Compound  System  Theory  Remark  Ga 2p3/2 core-level shift with respect to the substrate line [eV]  Ga 2p3/2 initial-state shift vs. the substrate line [eV]  Final-state term of ΔE$_B$(Ga 2p3/2) relative to the substrate peak [eV]
hydroxylated β-Ga2O3(010), with 5.8 terminal OH and 5.8 bridging OH per nm²  Ga atom (in C4H10GaO3; bonded to 2 C, and to 2 O of the surface) of the adsorbed product of the step O-GaEt2* + O3 → O-GaEt(CH2CH2-OOOH)* (earlier: GaEt3 binds at O-H and loses Et as C2H6), coverage 0.73 per nm²  r²SCAN ΔSCF on r²SCAN+rVV10 geometries  its lab check passed, but had no case like this; the product may have lower forms  -0.45  -0.14  -0.31